According to RPBE//rev-vdW-DF2, the reaction 14 Mo(s) + Mo(CO)6(g) → 6 Mo2C(s) + 3 MoO2(s) (remark: this method missed its lab check, putting depositions too far uphill) has a reaction energy from total electronic energies of -7.84 eV, a free energy change of the reaction at 200 °C, 1 bar of each gas of -6.15 eV, a free energy change of the reaction at 300 °C, 1 bar of each gas of -5.75 eV and a free energy change of the reaction at 400 °C, 1 bar of each gas of -5.36 eV.

According to LAK + Boltzmann transport with a constant mean free path, Mo₂CoB₂ in Immm, No. 71 (r2SCAN structure, axes a < b < c) (remark: the same calculation in r2SCAN missed its lab check) has a low-field Hall coefficient R_0 for H ∥ a at T = 295 K of 0.597 ×10⁻¹⁰ m³/C, a weak-field ordinary Hall coefficient at 295 K with the magnetic field along the b axis of -0.184 ×10⁻¹⁰ m³/C, a weak-field ordinary Hall constant at 295 K for a c-axis field (positive if hole-like) of 1.84 ×10⁻¹⁰ m³/C and a low-field ordinary Hall constant at 295 K, averaged over field directions (positive if hole-like) of 0.750 ×10⁻¹⁰ m³/C.

According to LAK on r2SCAN geometries, an O atom (bonded to 3 In and 1 Ga at 1.86 to 2.27 Å) in amorphous InGaO_x (In/Ga = 3/1) (defect-free, quenched sample 2) (remark: such values missed their lab check; a learned potential made the glass) has a ¹⁷O NMR quadrupolar coupling parameter C_Q of -1.85 MHz.

At the HSE level, the Cl_S defect in 2H-MoS₂ in P6₃/mmc, No. 194 (remark: this method missed its lab check) shows a maximum stable charge state, q_max of 1 e.

At the rev-vdW-DF2 level, the elementary step CHC* + * → C2* + H* on Al₃Ti(110) with Al termination (remark: not checked against measurements) shows a reaction energy E_rxn, non-interacting separate adsorbates of 0.48 eV.

According to RPBE//rev-vdW-DF2, the reaction NbH3Cp2(g) + 2 SiH3CH3(g) → NbSi2(s) + 2 CpH(g) + 5/2 H2(g) + 2 CH4(g) (remark: this method missed its lab check, putting depositions too far uphill) has a reaction energy from total electronic energies of -1.47 eV, a free energy change of the reaction at 200 °C, 1 bar of each gas of -3.39 eV, a free energy change of the reaction at 300 °C, 1 bar of each gas of -3.81 eV and a free energy change of the reaction at 400 °C, 1 bar of each gas of -4.22 eV.

According to HSE06-D3(BJ)//r2SCAN+rVV10 with a ωB97M-V cluster correction, the etch step H2O2(g) → H2O (near the surface, with no covalent bond to it) + O (on its neighbour Si and the site's own Si), with the surface's Si-Si (the named bond) parted (the first reaction of H2O2 near the Si-Si back bond of (*Si)SiF3; once the site has reacted with 2 HF) on Si(100)-(2×1), with one H on each dimer atom (1.18 nm² cell) (remark: not checked against measurements) has an initial-state adsorption energy E_ads (negative values indicate binding) of -0.31 eV and a ΔE_rxn (separated reactants → product) of -5.77 eV.

According to r2SCAN+rVV10//rev-vdW-DF2, the surface reaction AlFI_ads → AlF_ads + I_ads on RhAl(110), Al/Rh termination (remark: the same calculation in rev-vdW-DF2 missed its lab check; a pose with a barely broken bond is lower; DFT didn't follow the whole path; the top lies below the separated reactants or products) has an E_TS − E_IS, with the adsorbed reactant as initial state of -0.01 eV.

At the DFT-LDA level, polar orthorhombic HfO₂ (space group 29) with cation-site Ba at 3.12% and compensating O vacancies on 1.56% of the O sublattice (stress-free, one quasi-random Hf31BaO63 cell) (remark: not checked against measurements) shows a unit-cell edge length a of 5.202 angstrom, a b of 4.979 angstrom and a lattice constant c of 5.023 angstrom.

At the rev-vdW-DF2 level, adsorbed CO on the N/Ti-terminated (100) surface of TiN (1.07 nm² cell) shows a Φ(θ = 0.9 nm⁻²) of 3.45 eV, a mean net charge per adsorbate from Bader analysis, coverage 0.9 per nm² of -0.27 e, a Φ(θ = 3.7 nm⁻²) of 3.99 eV, a mean net charge per adsorbate from Bader analysis, coverage 3.7 per nm² of -0.23 e, a Φ(θ = 5.6 nm⁻²) of 4.23 eV and a mean net charge per adsorbate from Bader analysis, coverage 5.6 per nm² of -0.22 e.

According to r2SCAN+rVV10, one Mg atom on free-standing graphene with a four-atom vacancy (one C plus its three nearest neighbours removed) whose 6 rim atoms each carry one H (remark: this method missed its lab check) has an E_b at the lowest-energy site, relative to the free atom (positive = bound) of 0.48 eV, a penetration transition-state energy vs. free atom of 0.53 eV, an energy relative to bulk Mg at its deepest site of 1.33 eV, an energy of the penetration transition state referenced to bulk Mg of 2.34 eV, an energy of the most strongly bound site measured from the adatom state on the pristine sheet of -0.34 eV and an energy difference between the penetration transition state and an adatom on the pristine sheet, positive if the transition state is higher of 0.67 eV.

At the r²SCAN level, tin at a Σ3 (110) twist grain boundary in body-centered cubic molybdenum (substituting for Mo, 1.19 solute atoms per nm²) shows a nearest-neighbour Sn–Mo spacing (minimum) of 2.75 angstrom, a QTAIM (Bader) atomic charge of the Sn solute of -0.23 e and a grain boundary expansion relative to the clean boundary, measured along the boundary normal of 0.03 angstrom.

According to r2SCAN-D4//ωB97X-D3(BJ), the gas-phase dissociative ionization e⁻ + InH2(tBu) → InH2 + tBu⁺ + 2 e⁻ (remark: not checked against measurements) has a thermochemical threshold at 0 K of 8.66 eV.

At the ωB97M(2)//PBE0-D3(BJ) level, the gas-phase reaction Hf(NMe2)3(OEt) → HfH(NMe2)3 + MeCHO (remark: not checked against measurements) shows a reaction enthalpy change, ΔH_rxn (298 K) of 228.2 kJ/mol.

According to optB88-vdW//rev-vdW-DF2, the dissociation step NH(a) → H(a) + N(a) on TiAl(110) (γ phase, Al termination) (remark: not checked against measurements) has a reaction energy E_rxn, non-interacting separate adsorbates of -0.78 eV.

According to harmonic transition-state theory on RPBE//rev-vdW-DF2, the reaction MoCp(NH)* → Mo(Cp)* + NH* on Mo/N-terminated β-Mo2N(001) has a 200 °C forward rate constant, log10(k/s⁻¹) of 2.7, a 300 °C forward rate constant, log10(k/s⁻¹) of 4.6, a 400 °C forward rate constant, log10(k/s⁻¹) of 5.9 and a log10 of the reverse rate coefficient in s⁻¹ per surface site at 300 °C, for unit coverages of the reacting species of 8.0.

At the r²SCAN level, RuAl in Pm-3m, No. 221 (in tension along [221], other stresses relaxed) (remark: run without spin, though a magnetic state lies lower at the highest stress) shows a [1-10] lateral strain at a longitudinal tensile strain of 1% of -0.2 %, a [1-10] lateral strain at a longitudinal tensile strain of 2.5% of -0.4 %, a [1-10] lateral strain at a longitudinal tensile strain of 5% of -0.9 %, a [1-10] lateral strain at a longitudinal tensile strain of 7.5% of -1.3 %, a [1-10] lateral strain at a longitudinal tensile strain of 10% of -1.8 % and a [1-10] lateral strain at a longitudinal tensile strain of 12.5% of -2.2 %.

According to r²SCAN, the Mo_Ga defect in GaN (charge +3) has a shortest Mo–N distance around Mo (×4) of 1.87 angstrom and a Mo–N bond-stretching force constant (4 nearest N neighbours) of 19.1 eV/Å².

According to r2SCAN-D4/SMD//B3LYP-D4 with no outer waters, the aqueous conversion of [Ag(C3H2O4)(H2O)2]⁻ (roughly seesaw, singlet, ligand bound by 2 carboxyl O) to [Ag(C3H2O4)(H2O)]⁻ (trigonal planar, singlet, ligand bound by 2 carboxyl O) (balanced by liquid water; ligand, in any protonation state: malonate) (remark: not checked against measurements) has a standard Gibbs free energy change at 25 °C of 0.3 kJ/mol.

According to HSE, Al_Si-Fᵢ in α-quartz SiO₂ in P3₂21, No. 154 (charge -1, spin 1/2, about C1 symmetry, nucleus: Si with 4 O at 1.63 to 1.70 Å and 1 F at 1.75 Å, 1.7 Å from the atom with the most spin) has a net unpaired spin inside the atomic Voronoi polyhedron of -0.013 electrons, an integrated s spin density inside the atomic PAW sphere of -0.003 electrons, a site-projected net spin of p character (PAW sphere) of -0.007 electrons and a d contribution to the site's PAW-sphere spin magnetisation of -0.004 electrons.

According to optB88-vdW//rev-vdW-DF2, CH₃CH₂CH₃* dissociation to CH₃CH₂CH₂* + H* at the (10-11) surface of ruthenium (remark: not checked against measurements) has a reaction energy E_rxn, non-interacting separate adsorbates of -0.28 eV.

According to rev-vdW-DF2 on r2SCAN+rVV10 geometries, the reaction Si-CH3 + H2 → Si-H + CH4 of one molecule with one Si-CH3 bond in hydrogenated amorphous silicon carbide (SiC:H) with 42% H (modelled as Si40C44H60) (lowest found in a search over such bonds) (remark: barely checked against measurements; the glass is a bond-switching model; probably about 0.2 eV too low, to judge by coupled cluster on molecules) has an E_TS (vs. free gas + empty glass) of 2.54 eV.

At the scalar-relativistic LDA level, an isolated pair of neutral N and Fe atoms (lowest electronic state found, relative to the separate atoms) (remark: not checked against measurements) shows an interaction potential at an internuclear distance of 0.4 Å of 741.1 eV, an interaction potential at an internuclear distance of 0.45 Å of 532.8 eV, an interaction potential at an internuclear distance of 0.5 Å of 380.8 eV, an interaction potential at an internuclear distance of 0.6 Å of 191.0 eV, an interaction potential at an internuclear distance of 0.7 Å of 97.04 eV and an interaction potential at an internuclear distance of 0.8 Å of 49.85 eV.

At the r2SCAN+rVV10 with PBEsol's Born charges and ε∞ level, rutile-type TiO₂ with 2 substitutional Al on the Ti sublattice and 1 vacancy on the O sublattice per 16-formula-unit cell (lowest arrangement found, (101) film clamped to the lattice of IrO2, space group Cm, the ideal rutile cell's axes, single domain at 0 K and fixed strain) (remark: this method missed its lab check; the rutile cell can't hold a distortion that may lower it; a very soft mode makes the permittivity uncertain normal to the film; functionals give different space groups; for one orientation of the dopants; the cell is polar, so this may be a frozen ferroelectric's response; undoped rutile TiO2 comes out much too soft) shows a minimum eigenvalue of the total (electronic + ionic) dielectric tensor of 60.5, a middle eigenvalue of the static dielectric tensor of 108 and a maximum principal static relative permittivity of 580.